Simulation summary

At the r2SCAN+U level, La2CuFeO6 in P21/c shows a largest atomic moment of 3.86 μB, a magnetisation of 0.00 T and a lead of parallel spins over the best other order of -139 meV per magnetic atom.